| compound | space group | case | theory | remark | result |
|---|---|---|---|---|---|
| Y2GaTe | R-3m | Sc substituting for Y, 1 in 14 | PBEsol | - | density of states within about 0.4 eV of the Fermi level 0.453 states/eV per atom |
| hexagonal AsAuCa | P6₃mc | (112̄0) surface, 6.6 Å thick | r2SCAN | - | ionization potential 4.6 eV |
| monoclinic Al₂GaIn₄N₇ | Cm | neutral In-site vacancy (site 4 of 4), 28-atom supercell | MS-PBEl | - | net spin moment of the cell 3.001 μB; largest spin moment on one atom 0.579 μB |
| tetragonal Te₂Y | P4/nmm | (100) surface, 11.0 Å thick | HSE06 | doubtful: it includes the strain energy of another functional's geometry | surface energy 0.5 J/m2 |
| hexagonal Pd₂SbY | P6₃/mmc | (101̄0) surface, 11.7 Å thick | HSE03 | - | work function 3.5 eV |
| tetragonal Nb₂PtSi₂ | P4/mbm | neutral Si-site vacancy, 30-atom supercell | vdW-DF2 | - | density of states within about 0.4 eV of the Fermi level 0.586 states/eV per atom |
| rhombohedral Sb₂TeZn | R3m | Se incorporated on the Te sublattice, 1 in every 7 substituted | HSE06+D3(BJ) | - | substitution energy -0.5 eV |
| rhombohedral ordered Sn₁.₅Ge₀.₅SiN₄ | R3m | neutral antisite Si on the N sublattice (next to 1 Ge), 28-atom supercell | r2SCAN | - | largest shift of a host atom 0.574 Å |
| rhombohedral ordered Mg₀.₂Cd₀.₈Te | R3m | (112̄0) surface, 9.2 Å thick | MACE-MPA-0+D3(BJ) (machine-learned potential) | - | surface energy 0.3 J/m2 |
| monoclinic Al₅Ga₂N₇ | C2/m | - | SCAN+rVV10 | - | electron effective mass 0.41 m_e |
| monoclinic C₃Mo₂Sm₂ | C2/m | - | PBEsol | - | shortest distance between two atoms 2.003 Å |
| gamma-nickel | - | Hf on a lattice site, 1 in every 27 substituted | PBEsol+DMFT | - | largest lasting moment of a d shell in the paramagnet 0.310 μB; largest instantaneous moment of a d shell 1.042 μB |
| hexagonal GaPd₂Sc | P6₃/mmc | - | HSE12s | - | density of states within about 0.2 eV of the Fermi level 0.543 states/eV per atom |
| rhombohedral Al₉CoMoRu | R3 | Au incorporated on the Co sublattice, 1 in every 4 substituted | r2SCAN | - | density of states within about 0.4 eV of the Fermi level 0.242 states/eV per atom; spin polarisation near the Fermi level -19.22 %; net spin moment of the cell 3.892 μB; largest spin moment on one atom 1.287 μB |
| tetragonal Al₄Mn₂Sc | I4/mmm | - | r2SCAN | - | calculated band gap 0.0 eV |
| AuAg2In | P-3m1 | neutral In-on-Au antisite, 36-atom cell, from the pure elements | r²SCAN+SOC | doubtful | formation energy -0.2 eV |